MS1 gives hcp Ar (P63/mmc) (P = 2 GPa) an orientationally averaged effective hole mass (harmonic average) of 2.320 m0.
r2SCAN predicts that Ga6Al2As5Sb3 (R3m) has a mass density of 4.991 g/cm^3, an average nearest-neighbor distance of 2.493 Å, an a-axis length of 4.146 Å, a unit cell dimension c of 81.28 Å and an average distance from the As site to its 4 nearest neighbors of 2.501 Å.
TM gives NaScBi2O6 (sodium scandium bismuth oxide) (R3) (remark: doubtful: the cell isn't fully relaxed) a calculated band gap E_g of 0.79 eV.
HSE06+D3 predicts that C32H22O2 (P21/c) has a calculated E_g^dir of 2.343 eV and an orientationally averaged effective hole mass (harmonic average) of 0.892 m0.
BEEF-vdW gives Nb4MgC2As (P-6m2) a calculated band gap E_g of 0.00 eV.
HSE06 predicts that BaAl (P-1) has a V/N of 36.0 Å^3/atom.
r2SCAN gives HgN2 (mercury nitride) (C2/m) a V/N of 26.2 Å^3/atom.
LDA predicts that CrN (chromium nitride) (P-6m2) (remark: doubtful: it includes the strain energy of another functional's geometry) has a total energy with respect to the P63/mmc structure of -0.13 meV/atom.
BEEF-vdW gives K2PbI4 (Imma) a V/N of 46.6 Å^3/atom.
PET-MAD-S 1.6 (machine-learned potential) predicts that Pb4HgSe5 (lead mercury selenide) (R-3m) has an elastic stiffness coefficient c11 of 37.27 GPa, an elastic stiffness coefficient c12 of 73.24 GPa, an elastic stiffness coefficient c13 of 39.76 GPa, an elastic stiffness coefficient c33 of 70.10 GPa and an elastic stiffness coefficient c44 of -23.73 GPa.
PET-OMAD-S (machine-learned potential) gives Lu5BiSe4 (lutetium bismuth selenide) (Immm) a V/N of 23.4 Å^3/atom.
r2SCAN gives MgCd2Zn2O5 (magnesium cadmium zinc oxide) (P1) a calculated E_g^dir of 0.896 eV.